Calculated properties

## KAlSeTe in P2221
DFT-PBEsol results
electron effective mass: 0.24 m_e

## MgSnS3 in R-3
DFT (LDA) results
electron effective mass: 0.14 m_e